{"formula": "α-AlF3", "sg": "R-3c, No. 167", "case": "Ta interstitial defect (Ta_i)", "xc": "r²SCAN with HSE06 band edges", "remark": "a lower state may be missing", "highest stable defect charge state [e]": 5, "lowest stable net charge [e]": -2}
{"formula": "InAl7N8", "sg": "Cm, No. 8", "case": "substitutional B impurity at the N site (BN), an ordered alloy, on the 2a site with 4 Al neighbours at a mean 1.94 Å", "xc": "hybrid DFT (HSE06)", "remark": "a further charge may be stable", "highest stable defect charge state [e]": 4, "lowest stable net charge [e]": -2}
{"formula": "In3AlAs4", "sg": "P-43m, No. 215", "case": "substitutional Ti impurity at the In site (TiIn), an ordered alloy", "xc": "DD-RSH-CAM", "remark": "this method missed its lab check", "highest stable defect charge state [e]": 1, "lowest stable net charge [e]": 0.00}
{"formula": "wurtzite BeO", "case": "substitutional Cl impurity at the O site (ClO)", "xc": "DD-RSH-CAM", "remark": "this method missed its lab check", "highest stable defect charge state [e]": 1, "lowest stable net charge [e]": -1}